Rb2SnAs2 (space group Ibam) was studied in r2SCAN+rVV10, where its linear pressure coefficient of Eg equals 140 meV/GPa, its calculated band gap volume deformation potential equals -2.96 eV, its calculated derivative of the smallest direct gap with respect to ln V equals -3.67 eV and its incompressibility K equals 21.2 GPa.

Ba2La4CuPtO10 (space group Cmmm) was studied in r2SCAN, where its linear pressure coefficient of Eg equals 2.8 meV/GPa, its calculated band gap volume deformation potential equals -0.35 eV, its calculated derivative of the smallest direct gap with respect to ln V equals -2.79 eV, its fractional change in magnetic moment per fractional change in volume equals 0.10 and its incompressibility K equals 124 GPa.

CaCoN (space group P4/mmm) was studied in r2SCAN, where its linear pressure coefficient of Eg equals -38.8 meV/GPa, its calculated band gap volume deformation potential equals 3.64 eV, its calculated derivative of the smallest direct gap with respect to ln V equals 3.43 eV, its fractional change in magnetic moment per fractional change in volume equals 0.60 and its incompressibility K equals 93.9 GPa.

Within r2SCAN+U, Pb4Fe3O8Br (space group P4/mmm) is found to have a linear pressure coefficient of Eg of 9.1 meV/GPa, a calculated band gap volume deformation potential of -0.73 eV, a calculated derivative of the smallest direct gap with respect to ln V of -0.73 eV, a fractional change in magnetic moment per fractional change in volume of 0.06 and an incompressibility K of 80.9 GPa.

Within r2SCAN+rVV10, Co(ClO4)2 (space group R-3) is found to have a linear pressure coefficient of Eg of 1.1 meV/GPa, a calculated band gap volume deformation potential of -0.03 eV, a calculated derivative of the smallest direct gap with respect to ln V of 0.18 eV, a fractional change in magnetic moment per fractional change in volume of 0.00 and an incompressibility K of 23.4 GPa.

Within r2SCAN, LaCuTa2O7Cl (space group P4/mmm) is found to have a linear pressure coefficient of Eg of 4.2 meV/GPa, a calculated band gap volume deformation potential of -0.68 eV, a calculated derivative of the smallest direct gap with respect to ln V of -1.55 eV, a fractional change in magnetic moment per fractional change in volume of 0.26 and an incompressibility K of 161 GPa.

Within r2SCAN, LiWSbO6 (space group Pbcn) is found to have a linear pressure coefficient of Eg of 35.6 meV/GPa, a calculated band gap volume deformation potential of -3.18 eV, a calculated derivative of the smallest direct gap with respect to ln V of -3.18 eV and an incompressibility K of 89.2 GPa.

Measurements on ZnO (hexagonal, P63mc) find a bulk modulus of 143 GPa (293 K, polycrystal average from single-crystal data). Measurements on ZnO (wurtzite, P63mc) find a pressure slope of the gap of 23.6 meV/GPa (powder, A-exciton ground state, micron-size particles, optical absorption). ZnO (space group P63mc) was studied in r2SCAN, where its linear pressure coefficient of Eg equals 9.6 meV/GPa, its calculated band gap volume deformation potential equals -1.44 eV, its calculated derivative of the smallest direct gap with respect to ln V equals -1.44 eV and its incompressibility K equals 150 GPa.